First-principles data

1. SrHfO3 [P4/mbm], holes: HSE06+SOC Seebeck coefficient S at T = 900 K and doping concentration 1e+18 cm⁻³ 832 uV/K, Seebeck coefficient S at T = 900 K and doping concentration 1e+19 cm⁻³ 633 uV/K, Seebeck coefficient S at T = 900 K and doping concentration 1e+20 cm⁻³ 436 uV/K, Seebeck coefficient S at T = 900 K and doping concentration 1e+21 cm⁻³ 247 uV/K
2. Ca₃WO₆ [C2/m], electron transport: r2SCAN+SOC Seebeck coefficient S at T = 900 K and doping concentration 1e+18 cm⁻³ -763 uV/K, Seebeck coefficient S at T = 900 K and doping concentration 1e+19 cm⁻³ -565 uV/K, Seebeck coefficient S at T = 900 K and doping concentration 1e+20 cm⁻³ -367 uV/K, Seebeck coefficient S at T = 900 K and doping concentration 1e+21 cm⁻³ -176 uV/K
3. AgCuCdGeSe4 [I-4], holes: r2SCAN+SOC (remark: The undoped crystal's own electrons and holes change the coefficient by 10 μV/K or more up to 10¹⁸ per cm³ at 300 K, up to 10¹⁹ at 600 K and up to 10²⁰ at 900 K, and the second set's often at heavier doping and lower temperature too. Those values, of which some even have their sign reversed, hang on the gap, and on giving electrons and holes the same relaxation time. r2SCAN usually makes a gap too narrow. HSE06 gives these bands a gap of 0.76 eV) Seebeck coefficient S at T = 900 K and doping concentration 1e+18 cm⁻³ -75 uV/K, Seebeck coefficient S at T = 900 K and doping concentration 1e+19 cm⁻³ -5 uV/K, Seebeck coefficient S at T = 900 K and doping concentration 1e+20 cm⁻³ 280 uV/K, Seebeck coefficient S at T = 900 K and doping concentration 1e+21 cm⁻³ 161 uV/K
4. Pb₈Zn(BO₃)₆ [R3̄], electron transport: HSE06+SOC Seebeck coefficient S at T = 900 K and doping concentration 1e+18 cm⁻³ -740 uV/K, Seebeck coefficient S at T = 900 K and doping concentration 1e+19 cm⁻³ -542 uV/K, Seebeck coefficient S at T = 900 K and doping concentration 1e+20 cm⁻³ -342 uV/K, Seebeck coefficient S at T = 900 K and doping concentration 1e+21 cm⁻³ -137 uV/K
5. NaAuO2 [Cmcm], holes: HSE06+SOC Seebeck coefficient S at T = 900 K and doping concentration 1e+18 cm⁻³ 808 uV/K, Seebeck coefficient S at T = 900 K and doping concentration 1e+19 cm⁻³ 610 uV/K, Seebeck coefficient S at T = 900 K and doping concentration 1e+20 cm⁻³ 413 uV/K, Seebeck coefficient S at T = 900 K and doping concentration 1e+21 cm⁻³ 225 uV/K
6. matlockite-type SmOCl, electron transport: hybrid DFT (HSE06) Seebeck coefficient S at T = 900 K and doping concentration 1e+18 cm⁻³ -562 uV/K, Seebeck coefficient S at T = 900 K and doping concentration 1e+19 cm⁻³ -365 uV/K, Seebeck coefficient S at T = 900 K and doping concentration 1e+20 cm⁻³ -188 uV/K, Seebeck coefficient S at T = 900 K and doping concentration 1e+21 cm⁻³ -133 uV/K
7. I-Cu₂WS₄, p-type transport: HSE06+SOC Seebeck coefficient S at T = 900 K and doping concentration 1e+18 cm⁻³ 754 uV/K, Seebeck coefficient S at T = 900 K and doping concentration 1e+19 cm⁻³ 556 uV/K, Seebeck coefficient S at T = 900 K and doping concentration 1e+20 cm⁻³ 360 uV/K, Seebeck coefficient S at T = 900 K and doping concentration 1e+21 cm⁻³ 177 uV/K
8. CsK(ClO₄)₂ [R3̄m], p-type transport: r2SCAN+SOC (remark: The holes are so heavy that they may hop rather than move in bands, which the calculation assumes) Seebeck coefficient S at T = 900 K and doping concentration 1e+18 cm⁻³ 918 uV/K, Seebeck coefficient S at T = 900 K and doping concentration 1e+19 cm⁻³ 719 uV/K, Seebeck coefficient S at T = 900 K and doping concentration 1e+20 cm⁻³ 521 uV/K, Seebeck coefficient S at T = 900 K and doping concentration 1e+21 cm⁻³ 322 uV/K
9. TlSmSe₂ [R3̄m], p-type transport: r2SCAN+SOC Seebeck coefficient S at T = 900 K and doping concentration 1e+18 cm⁻³ 485 uV/K, Seebeck coefficient S at T = 900 K and doping concentration 1e+19 cm⁻³ 291 uV/K, Seebeck coefficient S at T = 900 K and doping concentration 1e+20 cm⁻³ 127 uV/K
10. LaTiTaO6 [C2], electrons: r2SCAN+SOC (remark: The electrons are so heavy that they may hop rather than move in bands, which the calculation assumes) Seebeck coefficient S at T = 900 K and doping concentration 1e+18 cm⁻³ -852 uV/K, Seebeck coefficient S at T = 900 K and doping concentration 1e+19 cm⁻³ -654 uV/K, Seebeck coefficient S at T = 900 K and doping concentration 1e+20 cm⁻³ -455 uV/K, Seebeck coefficient S at T = 900 K and doping concentration 1e+21 cm⁻³ -258 uV/K
11. CaAg2O4 [I41/a], holes: r2SCAN+SOC (remark: The undoped crystal's own electrons and holes change the coefficient by 10 μV/K or more up to 10¹⁸ per cm³ at 900 K, and the second set's often at heavier doping and lower temperature too. Those values hang on the gap, and on giving electrons and holes the same relaxation time. r2SCAN usually makes a gap too narrow. HSE06 gives these bands a gap of 2.48 eV) Seebeck coefficient S at T = 900 K and doping concentration 1e+18 cm⁻³ 440 uV/K, Seebeck coefficient S at T = 900 K and doping concentration 1e+19 cm⁻³ 672 uV/K, Seebeck coefficient S at T = 900 K and doping concentration 1e+20 cm⁻³ 481 uV/K, Seebeck coefficient S at T = 900 K and doping concentration 1e+21 cm⁻³ 283 uV/K
12. Ge₇Si₉ [P1], electron transport: HSE06+SOC Seebeck coefficient S at T = 900 K and doping concentration 1e+18 cm⁻³ -596 uV/K, Seebeck coefficient S at T = 900 K and doping concentration 1e+19 cm⁻³ -453 uV/K, Seebeck coefficient S at T = 900 K and doping concentration 1e+20 cm⁻³ -260 uV/K, Seebeck coefficient S at T = 900 K and doping concentration 1e+21 cm⁻³ -104 uV/K
13. CaZn₂Sb₂ [P3̄m1], p-type transport: r2SCAN+SOC (remark: The undoped crystal's own electrons and holes change the coefficient by 10 μV/K or more up to 10¹⁹ per cm³ at 300 K, up to 10¹⁹ at 600 K and up to 10²⁰ at 900 K, and the second set's often at heavier doping and lower temperature too. Those values, of which some even have their sign reversed, hang on the overlap, and on giving electrons and holes the same relaxation time. r2SCAN can close a real gap. HSE06 gives these bands a gap of 0.27 eV) Seebeck coefficient S at T = 900 K and doping concentration 1e+18 cm⁻³ -81 uV/K, Seebeck coefficient S at T = 900 K and doping concentration 1e+19 cm⁻³ -58 uV/K, Seebeck coefficient S at T = 900 K and doping concentration 1e+20 cm⁻³ 93 uV/K
14. MgZn₂F₆ [P4₂/mnm], electron transport: r2SCAN+SOC Seebeck coefficient S at T = 900 K and doping concentration 1e+18 cm⁻³ -546 uV/K, Seebeck coefficient S at T = 900 K and doping concentration 1e+19 cm⁻³ -350 uV/K, Seebeck coefficient S at T = 900 K and doping concentration 1e+20 cm⁻³ -166 uV/K
15. Y₃NbO₇ [C222₁], electron transport: HSE06+SOC Seebeck coefficient S at T = 900 K and doping concentration 1e+18 cm⁻³ -741 uV/K, Seebeck coefficient S at T = 900 K and doping concentration 1e+19 cm⁻³ -543 uV/K, Seebeck coefficient S at T = 900 K and doping concentration 1e+20 cm⁻³ -346 uV/K, Seebeck coefficient S at T = 900 K and doping concentration 1e+21 cm⁻³ -162 uV/K
16. MgZrN₂ [R3̄m], p-type transport: r2SCAN+SOC Seebeck coefficient S at T = 900 K and doping concentration 1e+18 cm⁻³ 768 uV/K, Seebeck coefficient S at T = 900 K and doping concentration 1e+19 cm⁻³ 574 uV/K, Seebeck coefficient S at T = 900 K and doping concentration 1e+20 cm⁻³ 376 uV/K, Seebeck coefficient S at T = 900 K and doping concentration 1e+21 cm⁻³ 188 uV/K